[harmonic transition-state theory on optB88-vdW//rev-vdW-DF2] CCHCHCCHC* dissociation into CCHCHC* and CHC* on Rh(111) (remark: the same calculation in rev-vdW-DF2 missed its lab check on barriers): log10(k_f/s⁻¹) at 200 °C = -1.8, log10(k_f/s⁻¹) at 300 °C = 1.0, log10(k_f/s⁻¹) at 400 °C = 2.9, common logarithm of the rate constant of the back reaction in s⁻¹ per site, at 300 °C and unit coverages = 2.7
[r2SCAN+rVV10 with HSE06 band edges] 2H-MoTe2 (space group P6_3/mmc), tin substituting for tellurium: (0/-) CTL above the VBM = 0.64 eV, (0/-) CTL below the CBM = 0.55 eV
[PBEsol on rescaled r2SCAN geometries] Mo (space group Im-3m), freestanding [111]-oriented nanowire, 1.18 nm in diameter,, periodic cell containing 19 atoms (remark: not checked against measurements): excess energy with respect to bulk at 0 K = 1.091 eV atom⁻¹, (E − E_bulk)/A at 0 K (A the nominal surface area) = 3.34 J m⁻²
[PBE0-D3(BJ)//ωB97X-D3(BJ)] gas-phase ligand exchange Pt(CH3)3Cp + AlH3 → PtH(CH3)3 + AlH2Cp (remark: not checked against measurements; a species has a lower, rearranged form): enthalpy change from reactants to products at 298 K = 76.1 kJ mol⁻¹
[HSE06-D3(BJ)//r2SCAN+rVV10] β-Si3N4(0001) surface with 6.0 NH2 groups and 6.0 NH groups per nm², etch step (*N)2(*NH)Ge(NH2) + HCl(g) → (*N)2(*NH)GeCl + NH3(g) (HCl replacing NH2; Ge in place of the reacting Si atom), A_cell = 1.50 nm²: calculated thin-slab energy gap before the reaction step, taking surface states into account = 4.15 eV, vacuum-aligned HOMO level of the starting slab = -4.89 eV, lowest unoccupied orbital energy of the initial slab on the absolute vacuum scale = -0.75 eV, calculated gap between the highest occupied and lowest unoccupied levels of the thin slab, surface states included, after the step and loss of any gaseous product = 4.37 eV, highest occupied eigenvalue of the reacted slab, referenced to the vacuum level, with no gas-phase products present = -5.17 eV, vacuum-aligned lowest unoccupied level of the product slab, free of gaseous products = -0.81 eV
[r²SCAN] zinc-blende InP (space group F-43m), vacancy of P, net spin 0 μB at charge +3 and 1 μB at charge +2 (remark: one charge is never the lowest (negative U); such energies were too low in their lab check): vertical emission energy for radiative electron capture at charge state +3 = 0.46 eV, vertical optical transition energy for hole ionization at q = +3 = 0.58 eV
[r2SCAN+rVV10] one Cu atom on free-standing pristine monolayer h-BN, at 6% biaxial tension, where it lands: q_Bader(Cu) = 0.02 e, Hirshfeld-partitioned spin magnetization on Cu = 0.82 Bohr magnetons, spin moment of the whole cell (N↑ − N↓) = 1 Bohr magnetons, shortest Cu-N distance = 2.04 Å
[rev-vdW-DF2//r2SCAN+rVV10] Br-covered NiAl(110) at a coverage of 8.7 Br atoms/nm², starting from the clean surface, removal of one surface atom as NiBr2(g), 0.92 nm² slab cell (remark: not checked against measurements; an upper bound): minimum removal energy over the sites sampled, any ligands coming from the surface = 4.30 eV
[PBE0-D3(BJ)/SMD//B3LYP-D4 with no outer waters] the aqueous conversion of [Ga(HO2)2(H2O)4]⁺ (octahedral, singlet, ligand bound by 2 O, protonated at O ×2) to [Ga(HO2)2(H2O)3]⁺ (trigonal bipyramidal, singlet, ligand bound by 2 O, protonated at O ×2), balanced by liquid water; ligand, in any protonation state: peroxide (remark: not checked against measurements): standard Gibbs free energy change at 25 °C = 11.1 kJ mol⁻¹
[rev-vdW-DF2//r2SCAN+rVV10] clean Ru(0001), reaction HfCl4 → HfCl3* + Cl* at a full inhibitor layer of 3-hexyne (bound by hexyne → C6H9* + ½ H2; 3.2 per nm²), in-plane cell area 1.57 nm² (remark: not checked against measurements): energy of the adsorbed products relative to the separated reactants = 0.46 eV
[r2SCAN+rVV10] short-circuited TiN(111)/Hf0.5Zr0.5O2(001)/TiN(111) capacitor with a polar Pca2_1 film and Ti-terminated electrodes, 6 cation planes thick, ordered alloy, rock-salt TiN strained to fit the film, abrupt single-domain model, polarization counted from cubic fluorite, at the interface that the polarization points toward (remark: not checked against measurements; the film became distorted at an interface; the film reconstructed here): interfacial O–Ti contact density (O in the film, Ti in the electrode) = 22.7 per nm², length of the shortest contact between oxygen in the film and titanium in the electrode = 2.08 Å, average O(film)–Ti(electrode) bond length = 2.18 Å, interfacial Hf–Ti contact density (Hf in the film, Ti in the electrode) = 12.6 per nm², length of the shortest contact between hafnium in the film and titanium in the electrode = 2.86 Å, average Hf(film)–Ti(electrode) bond length = 3.27 Å
[HSE06 on r2SCAN geometries] amorphous InGaZnO4 cooled from the melt at 3 K/ps, In atom (bonded to 5 O at 2.05 to 2.18 Å), quenched, defect-free, sample ID 3 (remark: such values missed their lab check, which had only other elements; a learned potential made the glass): ¹¹⁵In NQCC (C_Q) = 157 MHz
[r2SCAN-D4/SMD//B3LYP-D4] two-HF pathway for Si–O cleavage in the Si(OSiH3)2F-OSiH3 model of SiO2 in aqueous solution, associative route in 1 M pre-associated etchant with 3 extra explicit solvent waters, an alternative to the lowest-lying route located (remark: this method missed its lab check): largest free energy barrier at 25 °C measured from the reactants or any preceding minimum = 56.7 kJ mol⁻¹
[ωB97M-V//PBE0-D3(BJ)] gas-phase reaction SiHMe(OEt)2 → SiHMe(OH)(OEt) + C2H4 (remark: not checked against measurements): reaction enthalpy change, ΔH_rxn (298 K) = 57.0 kJ mol⁻¹, Gibbs free energy change of the reaction at 298 K and 1 bar = 9 kJ mol⁻¹, Gibbs free energy change of the reaction at 500 K and 1 bar = -26 kJ mol⁻¹, Gibbs free energy change of the reaction at 700 K and 1 bar = -60 kJ mol⁻¹
[r2SCAN+rVV10] amorphous HfO2 with 6.7 OH per nm², reaction C5H13O2Si* + H2 → C5H14O2Si + H* at a full inhibitor layer of trimethoxy(propyl)silane (bound by Si(nPr)(OMe)3 + H* → SiC5H13O2* + CH4O; 2.5 per nm²), 1.19 nm² cell (remark: one patch of a glass that a learned potential made; the reference surface relaxed to a lower form): newly formed H-O bond length in the product = 0.96 Å
[scalar-relativistic Hartree-Fock] isolated neutral K–Sb atom pair, zero of energy at infinitely separated atoms, lowest electronic state obtained (remark: not checked against measurements): interaction potential at an internuclear distance of 1.2 Å = 84.61 eV, interaction potential at an internuclear distance of 1.3 Å = 59.16 eV, interaction potential at an internuclear distance of 1.4 Å = 41.46 eV, interaction potential at an internuclear distance of 1.5 Å = 29.30 eV, interaction potential at an internuclear distance of 1.6 Å = 20.99 eV, interaction potential at an internuclear distance of 1.8 Å = 11.37 eV
[r2SCAN+rVV10] hydrogenated amorphous silicon carbon nitride (SiCN:H) with 39 at.% H (model composition Si36N22C28H54), reaction Si-N + HF → Si-F + H-N of one molecule with one Si-N bond, at one 1.77 Å bond picked as typical, with the attacked Si bonded to 1 N and 3 C, and the leaving N to 3 Si at angles of 113° and 119° to the bond, before the molecule comes (remark: the glass is a bond-switching model): Bader charge on Si at the site of attack = 2.87 e, net Bader charge on the departing N = -2.33 e
[r2SCAN + Landauer transport] Zn substituting for Ti at the (011) twin boundary in C54 TiSi2, 0.88 solute atoms per nm², with a the shortest axis and c the longest (remark: this method missed its lab check on pure metals' clean boundaries; may not be converged): change in specific resistance relative to the clean grain boundary = 0.386 fΩ m², RA product = 1.21 fΩ m², average electron reflection coefficient = 42.6 %, conductance per area from the Landauer formula = 0.3514 ×10¹⁵ S/m²
[HISS] oxygen vacancy near the a-Al2O3/a-InGaZnO4 interface, site with 2 Al and 2 In neighbors in amorphous Al2O3, 0.4 Å away from interface 2 (remark: one site in one model; a metastable level in HSE06; the same calculation in HSE06 missed its lab check): thermodynamic charge-state transition energy (+1/0) measured from the valence band top of amorphous InGaZnO4 = 3.08 eV
[r2SCAN ΔSCF on r2SCAN+rVV10 geometries] bare RuAl(110), surface Ru atom (bonded to 6 Al and 4 Ru, and to Cl of the adsorbate; 0.1 Å above the adsorbate-free surface's top heavy atom; one of 4 alike) beside intact adsorbed ZrCl4, coverage 1.00 per nm² (remark: its lab check passed, but had no case like this; its calibration, in a metal, may not carry over): binding energy E_b of the ruthenium 3d5/2 level with respect to the Fermi energy after calibration to one experimental line = 278.59 eV
[ωB97M-V//ωB97X-D3(BJ)] the gas-phase dissociative ionization e⁻ + MoOI2 → MoI2⁺ + O + 2 e⁻ (remark: not checked against measurements): reaction threshold energy from thermochemistry at 0 K = 14.75 eV
[PBE0-D3(BJ)//ωB97X-D3(BJ)] gas-phase dissociation FeCp(SiH3)(CO)2 → FeCp(SiH3)(CO) + CO (remark: not checked against measurements; the double hybrid and the other functionals disagree): bond dissociation energy at 0 K = 1.84 eV
[transition-state theory on CCSD(T)//PBE0-D3(BJ) with Lindemann falloff] gas-phase reaction cyclo[CH2CH2CH2CH2CH2CH2CHCH] → cyclo[CH2CH2CH2CH2CHCHCHCH] + H2 (remark: the same calculation in ωB97M-V missed its lab check on main-group rates): log10(k/s⁻¹) at 300 °C and 100 Pa N2 = -12.3
[GGA-PBEsol] gallium-doped wurtzite Al0.75Sc0.25N (8.33% of cation sites), (0001) epitaxial film, -3% biaxial strain, alloy modeled by one Al32Sc12Ga4N48 SQS (remark: not checked against measurements): ε_11^S (static, ⊥ c) = 9.47, c-axis static dielectric constant, strain-clamped = 11.28